First-principles data

Q: What does r2SCAN give for Cu3GaSn4Sr2 [No. 115]?
A: The plasma frequency is 4.75 eV, the rms Fermi velocity is 7.54 ×10⁵ m/s, the resistivity times mean free path is 17.4 ×10⁻¹⁶ Ω m², the lowest plasma frequency is 2.99 eV, the highest plasma frequency is 5.43 eV and the resistivity times mean free path along best axis is 13.9 ×10⁻¹⁶ Ω m².

Q: What does r2SCAN give for TiZn2Sn [P4/mmm]?
A: The plasma frequency is 4.82 eV, the rms Fermi velocity is 7.02 ×10⁵ m/s, the resistivity times mean free path is 16.0 ×10⁻¹⁶ Ω m², the lowest plasma frequency is 4.67 eV, the highest plasma frequency is 4.90 eV and the resistivity times mean free path along best axis is 15.8 ×10⁻¹⁶ Ω m².

Task: estimate the r2SCAN result for BaSrZn2F8 [I-4].
Answer: mean Bader basin volume (Ba) 23.1 Å³, mean Bader basin volume (Sr) 16.4 Å³, mean Bader basin volume (Zn) 10.5 Å³ and mean Bader basin volume (F) 15.6 Å³

Q: What does r2SCAN give for Ni3Sc2 [No. 71]?
A: The volume is 14.9 Å³ per atom.

Task: estimate the r²SCAN+U+rVV10 result for Cl9Cr2PbRb3 [No. 5].
Answer: electron density of states mass 2.0 m_e, effective density of conduction states at 300 K 7.2e+19 per cm³, distance to the next conduction band of its spin 0.53 eV, distance to the conduction bottom of the other spin 1.65 eV, hole mass 1.6 m_e and hole density of states mass 0.99 m_e

Q: What does r²SCAN shifted to the HSE06 gap give for Lu5Tc2O12 [C2/m]?
A: The refractive index at long wavelengths is 2.33, the electronic permittivity is 5.41, the refractive index at 589 nm is 2.04, the birefringence at long wavelengths is 0.310, the birefringence at 589 nm is 0.667 and the onset of direct absorption at 1 per μm is 1.65 eV.

Q: What does r²SCAN+rVV10 give for Bi2Cs4Zn [No. 20]?
A: The mean Bader basin volume (Cs) is 44.5 Å³, the mean Bader basin volume (Zn) is 33.0 Å³ and the mean Bader basin volume (Bi) is 64.4 Å³.

Task: estimate the r2SCAN result for LaMg4Sc [No. 216].
Answer: states at the Fermi level 0.99 per eV per atom